Formula	System	Method	Remark	Result
Ge(100)-2×1 with both atoms of every dimer capped by a single H	reaction Ge-H* + SiH2Cl2 → Ge-SiH2Cl* + HCl (ligand exchange on a hydrogen-ended surface), 1.28 nm² cell	r2SCAN+rVV10	-	H-Cl distance at the transition state (a bond that the reaction forms) 1.86 Å; Si-Ge distance at the transition state (a bond that the reaction forms) 2.74 Å; Ge-H distance at the transition state (a bond that the reaction breaks) 1.81 Å; Si-Cl distance at the transition state (a bond that the reaction breaks) 2.76 Å; lower bound on the transition state's imaginary frequency 555 cm-1
anatase TiO<sub>2</sub>(001) without adsorbates	etch step Cl2(g) → Cl (on 1 O and 1 Ti) + Cl (on 1 Ti), with the surface's Ti-O parted (Cl2 breaking its Cl-Cl bond), 1.28 nm² cell	HSE06-D3(BJ)//r2SCAN+rVV10	not checked against measurements; a higher saddle may lie on the way; a lower path may exist; the saddle covers only a later part of the step; the saddle covers only part of the step; the surface is metastable, as it has a lower form	reverse barrier 0.48 eV
bare (0001) surface of α-Al<sub>2</sub>O<sub>3</sub>	Cl atom (bonded to Al of the surface) of reacted NbCl5 (split into Cl4Nb (on Al and O) and Cl (on Al)), coverage 0.73 per nm²	PBEsol ΔSCF on r2SCAN+rVV10 geometries	not checked against measurements; other products may be lower	core-level Cl 2p3/2 binding-energy shift (relative to Cl bonded to Nb in gaseous NbCl5, a mean over 5 such atoms) -2.78 eV
amorphous gallium zinc oxide with an atomic Ga:Zn ratio of 5:1	Ga atom (bonded to 4 O at 1.81 to 1.93 Å), defect-free, quenched sample 3	r2SCAN with semicore states	such values missed their lab check; a learned potential made the glass; the sign means little, as η is near 1	quadrupole coupling C_Q of ⁷¹Ga 22.1 MHz